Calculated properties

We ran RPBE + transition-state theory with r²SCAN vibrations on IrSi (iridium monosilicide) in Pnma, #62 (off-stoichiometric, +0.2 at.% Si) (remark: the same calculation in r2SCAN missed its lab check on diffusion in compounds; the perfect crystal would probably distort at 0 K; a lower path may exist; the crystal distorts easily, so it may depend on the cell; may not be converged with the cell's size) and found that its E_a of the net-transport (non-tracer) diffusivity of Si along a at 300 °C is 2.47 eV, its log10 of the mass-transport (non-tracer) diffusion coefficient of Si along the a axis in cm²/s at 100 °C is -35.3, its log10 of the mass-transport (non-tracer) diffusion coefficient of Si along the a axis in cm²/s at 300 °C is -23.6 and its log10 of the mass-transport (non-tracer) diffusion coefficient of Si along the a axis in cm²/s at 400 °C is -20.4.
When the reaction Ti-O + H2 → Ti-H + H-O of one molecule with one Ti-O bond in a-TiO2 (for cleavage of one 1.87 Å bond selected for a low transition-state energy, where the attacked Ti has 5 O neighbors and the departing O has 3 Ti neighbors, with angles of 101° and 124° to the bond at that O) is calculated with rev-vdW-DF2 on r²SCAN+rVV10 geometries (remark: not checked against measurements; a learned potential made the glass; other bonds change too; the search is unsure in glasses with a metal), the insertion energy of the intact molecule from the gas phase to a site beside the bond in the empty glass is 0.77 eV.
We ran r2SCAN on substitutional Cr on the Al site in sapphire (alumina) (N↑ − N↓ equivalent to 3 μB at q = 0 and 4 μB at q = -1) (remark: such barriers missed their lab check, and real ones can be far lower) and found that its Marcus-theory energy barrier to electron capture, initial charge 0 is 0.00 eV.
When gaseous Rh(OMe) (name: methoxorhodium) is calculated with r²SCAN-D4//ωB97X-D3(BJ) (remark: not checked against measurements; a ground state's spin is unsure; not a one-electron transition, so may not be a spectrum's first strong band), the vertical detachment energy of the anion is 1.21 eV.
We ran optB88-vdW//rev-vdW-DF2 on SiI2 on the (111) surface of molybdenum (remark: the same calculation in rev-vdW-DF2 missed its lab check) and found that its E_ads (negative if bound) is -4.07 eV and its formation energy taking HI(g), SiH4(g) and H2(g) as reference states is -4.20 eV.
We ran r2SCAN on Rh in Fm-3m (in shear on (110) along [001], other stresses relaxed) (remark: run without spin, though a magnetic state lies lower at the highest stress; past the first instability in r2SCAN) and found that its ΔV/V_0 at shear strain γ = 31.5% is 9.0 %.
We ran ωB97M-V/C-PCM//B3LYP-D4 on HCl-induced splitting of Hf(OH)3-OHf(OH)3 (HfO2 model cluster) at its Hf–O bond under aqueous conditions (3 extra explicit H2O, [preassociated etchant] = 1 M, via initial coordination of the entering group to the metal) (remark: this method missed its lab check; the metal has fewer neighbors than in many solids, so may react far more easily than its film; the metal may hold too few waters; ωB97M-V's barriers on metals are below measured ones; forms with a further bridge, which can be much lower, were left out) and found that its ΔG‡ at 25 °C (maximum rise in G from the reactants or any prior minimum) is 61.7 kJ/mol and its base-10 logarithm of the per-bond Eyring rate in s⁻¹ at 25 °C and a pre-associated etchant concentration of 1 mol L⁻¹ is 2.0.
When the removal of one surface atom as H2O(g) on HF-dosed SiO2 (0001) surface (α-quartz, initially 9.7 geminal Si-OH per nm²) after adsorption of 4.2 HF per nm² (surface unit cell of 1.44 nm²) is calculated with HSE06//r²SCAN+rVV10 (remark: not checked against measurements; a rebuilt layer, which a real surface needn't reach; an upper bound), the energy required for removal at the least strongly held site found, any ligands being taken from the surface is 0.48 eV.
We ran PBEsol on r²SCAN geometries on In migration by the vacancy mechanism in NiSi in Pnma (on Si's site, paired with a vacancy of Si, axes b < a < c) (remark: the same calculation in r2SCAN missed its lab check; an upper bound) and found that its activation energy for diffusion with a frozen-in vacancy concentration is 1.40 eV.
We ran rev-vdW-DF2 on atomic H adlayer on Al-terminated Al3Ti(110) (1.4 nm² surface supercell) (remark: not checked against measurements; the surface itself rearranges) and found that its adsorbate formation energy averaged over the layer, 23.6 nm⁻², with the chemical potential set by H2(g) is -0.06 eV.
We ran r2SCAN on a Zn atom (bonded to 5 O; 2.97 Å from the defect) at interstitial H (charge -1; as H on metal; nearest metals Zn at 1.6 Å, Ga at 1.7 Å, Zn at 3.0 Å, Zn at 3.2 Å and Ga at 3.3 Å) in amorphous InGaZnO4 (remark: not checked against measurements; a learned potential made the glass; usually not the lowest form at this charge; without the cell's charged background, about 0.2 eV higher per unit of positive charge; with the core hole its sign may differ) and found that its initial-state Zn 1s core-level shift (CLS) from the mean Zn binding energy in the defect-free film is -0.39 eV and its initial-state contribution to the Zn 1s binding energy shift, referenced to the same atom with no defect present is 0.03 eV.
When breakdown of Co(CH3)Cl already adsorbed on cobalt (0001) into CoCl* and CH3* is calculated with rev-vdW-DF2 (remark: this method puts whole depositions too far uphill), the Δ_rE for separately adsorbed species is -0.01 eV.
When HfCl4 adsorbed on a full inhibitor layer of butanethiol (bound by BuSH + OH* → C4H9S* + H2O; 3.1 per nm²) on amorphous Ta2O5 surface bearing 4.7 OH groups per nm² (1.27 nm² surface unit cell) is calculated with r²SCAN+rVV10 (remark: one patch of a glass that a learned potential made; the slab has a lower form), the shortest Cl–Ta distance between the molecule and the surface (Cl in the molecule, Ta in the surface) is 2.96 Å, the nearest-neighbor distance from the molecule's Hf to inhibitor S is 2.72 Å, the shortest Hf–O distance between the molecule and the surface (Hf in the molecule, O in the surface) is 2.25 Å, the elevation of the precursor's Hf above the highest non-hydrogen atom of the undisturbed layer is -2.1 Å and the Bader net charge of the adsorbate is -0.11 e.
We ran r²SCAN-D4//ωB97X-D3(BJ) on the gas-phase dissociative electron attachment e⁻ + Rh(Me-amd)(C2H4) → Rh(C2H4)⁻ + Me-amd (Me-amd: N,N'-dimethylacetamidinato) (remark: not checked against measurements) and found that its thermochemical reaction threshold ΔE(0 K) is 2.50 eV.
When TiCuSi in Pnma, #62 (geometry optimized at the r²SCAN level, axis convention b < a < c) is calculated with r²SCAN + Boltzmann transport with a constant mean free path (remark: this method missed its lab check), the ordinary Hall coefficient R_0 at 295 K in a weak field parallel to a (negative for electron-like carriers) is 1.73 ×10⁻¹⁰ m³/C, the initial slope dρ_H/dB of the ordinary Hall resistivity for B ∥ b at 295 K (negative if electron-like) is 5.38 ×10⁻¹⁰ m³/C, the ordinary Hall coefficient R_0 in the low-field limit (T = 295 K, H ∥ c, negative for electrons) is 1.23 ×10⁻¹⁰ m³/C and the ordinary R_H at 295 K (low-field limit, directional average, negative if electron-like) is 2.78 ×10⁻¹⁰ m³/C.
We ran RPBE on r²SCAN geometries on substitutional Mo on the Al site in RuAl (ruthenium aluminide) in Pm-3m, #221 (remark: not checked against measurements) and found that its solution energy of Mo relative to bulk Mo and bulk Al is 0.62 eV.
When the reaction CH2CHCH2O* → CH2CHCHO* + H* on Cu(111) is calculated with harmonic transition-state theory on rev-vdW-DF2 (remark: this method missed its lab check on barriers), the 200 °C forward rate constant, log10(k/s⁻¹) is 5.3, the 300 °C forward rate constant, log10(k/s⁻¹) is 6.7, the 400 °C forward rate constant, log10(k/s⁻¹) is 7.6 and the log10(k_rev/s⁻¹) at 300 °C, per site at unit coverages is 7.1.
When the gas-phase reaction HfCl3(NEt2) → HfHCl3 + EtN=CHMe is calculated with CCSD(T)//PBE0-D3(BJ) (remark: not checked against measurements; the saddle lies below the separated products), the ΔH‡ (298 K), one step is 174.4 kJ/mol.
When an In atom (bonded to 5 O; 1.98 Å from the defect) at an O vacancy (charge +2; the missing O was bonded to 1 In and 3 Zn; nearest metals Zn at 1.7 Å, In at 2.0 Å, Zn at 2.6 Å, Zn at 3.1 Å and Zn at 3.2 Å) in amorphous In-Zn mixed oxide with a molar In-to-Zn ratio of 1:3 is calculated with r2SCAN (remark: not checked against measurements; a learned potential made the glass; without the cell's charged background, about 0.2 eV higher per unit of positive charge; with the core hole its sign may differ), the initial-state In 1s core-level shift (CLS) from the mean In binding energy in the defect-free film is -0.01 eV and the initial-state contribution to the In 1s binding energy shift, referenced to the same atom with no defect present is -0.04 eV.
When an adlayer of RhCp on Si-terminated MnP-type RhSi(011) (axes b < a < c) (1.58 nm² cell) is calculated with optB88-vdW//rev-vdW-DF2 (remark: not checked against measurements; the surface itself rearranges; a forced packing, past saturation), the average formation energy per adsorbed species at 5.1 per square nanometre, referred to solid rhodium and the gases CH4 and H2 is 5.56 eV.
We ran transition-state theory on r²SCAN+rVV10 on the reaction N-H* + Ru(EtCp)(dmpd) → N-Ru(dmpd)* + EtCpH (Ru(EtCp)(dmpd) = (2,4-dimethylpentadienyl)(ethylcyclopentadienyl)ruthenium) at a full inhibitor layer of butanal (bound by butanal → C4H8O*; 0.9 per nm²) on a-Si3N4 with 4.3 NH2/nm² and 4.3 NH/nm² (supercell area 1.16 nm², p_gas = 10 Pa) (remark: not checked against measurements; crowded by its periodic images; its edge-sharing tetrahedra may be unusually reactive; one patch of a glass that a learned potential made; the slab has a lower form; with estimated vibrations) and found that its log₁₀ of the Arrhenius prefactor for the surface reaction starting from the adsorbed state, in s⁻¹, at 250 °C is 12.4 and its log10 of the first-order rate constant for reaction of the adsorbed species, in s⁻¹, at 250 °C is -6.4.
When the reaction HfCp2Cl2 → Hf(C5H5)Cl2* + C5H5* (with further changes of bonds; HfCp2Cl2 = dichlorobis(cyclopentadienyl)hafnium) on bare C54 TiSi2(001) surface (1.57 nm² surface unit cell) is calculated with rev-vdW-DF2//r²SCAN+rVV10 (remark: not checked against measurements; other bonds change too; the slab has a lower form), the ΔE_rxn (separated reactants → adsorbed products) is -3.00 eV.
We ran r2SCAN on an O atom (bonded to 3 Ga; 2.32 Å from the defect) at interstitial H (charge +1; as a hydroxyl; nearest metals Ga at 2.4 Å, Ga at 2.6 Å, Ga at 2.6 Å, Ga at 3.1 Å and Ga at 3.4 Å) in amorphous Ga2O3 (remark: such values missed their lab check; a learned potential made the glass; includes a lasting rearrangement of the glass) and found that its NQCC C_Q for ¹⁷O is 5.73 MHz and its electric-field-gradient (EFG) asymmetry η is 0.12.
When the gas-phase reaction Ir(C5Me5)(CO)2 → Ir(CO)2 + C5Me5 is calculated with a collision-limit estimate on ωB97M(2)//PBE0-D3(BJ) (remark: not checked against measurements; far from the other functionals; spin-orbit coupling is treated only roughly), the log10 k_∞ (s⁻¹), upper bound, 200 °C is -27.4, the log10 k_∞ (s⁻¹), upper bound, 300 °C is -19.2 and the log10 k_∞ (s⁻¹), upper bound, 400 °C is -13.4.
We ran PBEsol on rutile-type TiO2 with 1 Hf substituted for Ti per 8 formula units ((001) epilayer with -2% biaxial strain, sp. gr. C2/m) (remark: not checked against measurements) and found that its strain energy relative to the unstrained cell is 28.2 meV per formula unit and its ⟨σ_∥⟩ (tension positive) is -7.4 GPa.
When the reaction [C4H9O3P]H* + MoCl5 → [C4H9O3P]MoCl4* + HCl at a full inhibitor layer of butylphosphonic acid (bound by BuPO3H2 + H* → PC4H10O3* + H2; 5.1 per nm²), less one molecule per cell, on H-terminated Si(100)-(2×1), one H per surface dimer atom (supercell area 1.18 nm², p_gas = 10 Pa) is calculated with transition-state theory on HSE06-D3(BJ)//r²SCAN+rVV10 (remark: not checked against measurements; from a constrained structure, not a true saddle; its electronic state is in doubt; the true top may be higher; with estimated vibrations), the activation energy for reaction out of the adsorbed state from the Arrhenius equation at 400 °C is 0.88 eV, the log10 of the first-order rate constant for reaction of the adsorbed species, in s⁻¹, at 400 °C is 6.2 and the log10 of the reactive sticking coefficient at 400 °C is -6.5.
When MoO2Cl2 adsorbed on bare Ru(10-10) (0.92 nm² cell, gas at 10 Pa) is calculated with transition-state theory on rev-vdW-DF2//r²SCAN+rVV10 (remark: this method missed its lab check on desorption; its electronic state is in doubt; r2SCAN+rVV10's magnetism here may be an artefact), the base-10 logarithm of the equilibrium fractional coverage of the intact adsorbate at 250 °C, without reactions is 0.0.
When one Xe atom in F-doped silicon oxide (SiOF) with 7 at.% F (amorphous Si36F8O68 model) (lowest-energy interstitial site of one cell, centre 2.98 Å from the nearest pristine host atom, shortest contact with the host Xe···F 3.19 Å) is calculated with r²SCAN on r²SCAN+rVV10 geometries (remark: not checked against measurements; the glass is a bond-switching model), the E_sol (vs. free gas, < 0 if bound) is 0.13 eV.
When gaseous Ti(MeCp)Br3⁻ (doublet, anion of: tribromo(methylcyclopentadienyl)titanium) is calculated with ωB97X-D3(BJ), the Hirshfeld charge on Ti is 0.22 e, the total Hirshfeld charge of the CH₃C₅H₄ fragment is -0.22 e, the lowest Hirshfeld partial charge on any Br atom is -0.35 e, the most positive Br net atomic charge by Hirshfeld partitioning is -0.33 e, the unpaired spin population on titanium from Hirshfeld analysis is 0.86 and the methylcyclopentadienyl Hirshfeld spin population is 0.04.
When an O atom (bonded to 1 In and 2 Ga; 2.96 Å from the defect) at an O vacancy holding two H (charge +2; as one H on metal and a hydroxyl; the missing O was bonded to 1 In and 2 Ga; nearest metals Ga at 1.6 Å, In at 2.1 Å, Ga at 2.7 Å, Ga at 3.0 Å and In at 3.2 Å) in amorphous In-Ga oxide (In:Ga = 1:1) is calculated with LAK on r²SCAN geometries (remark: such values missed their lab check; a learned potential made the glass), the NQCC C_Q for ¹⁷O is 3.10 MHz.
We ran r²SCAN+rVV10 on one CH4 molecule in a-Si4O5N2 (static geometry at the minimum-energy site of one simulation cell, centre 2.84 Å from the closest atom of the guest-free glass, closest contact H···O = 2.54 Å) (remark: a learned potential made the glass) and found that its highest harmonic frequency from the guest-only partial Hessian is 3190 cm⁻¹, its 2nd largest harmonic wavenumber of the guest species with the host immobilized is 3160 cm⁻¹, its 3rd highest harmonic eigenfrequency of the guest with the glass immobilised is 3150 cm⁻¹, its harmonic vibrational frequency of the guest's 4th highest mode with the glass atoms frozen is 3030 cm⁻¹, its harmonic vibrational frequency of the guest's 5th highest mode with the glass atoms frozen is 1550 cm⁻¹ and its harmonic vibrational frequency of the guest's 6th highest mode with the glass atoms frozen is 1530 cm⁻¹.
We ran ωB97M-V/SMD//B3LYP-D4 with no outer waters on [Pt(H2O)4]²⁺ + C6H4N3⁻ = [Pt(C6H5N3)(OH)(H2O)2]⁺ + H2O (aqueous) (ligand, in any protonation state: benzotriazole) (remark: this method missed its lab check; the method's mean absolute error on like measurements is 8.1 log units) and found that its log K for binding at 25 °C is 24.4 and its standard-state reaction Gibbs free energy (25 °C) is -139.1 kJ/mol.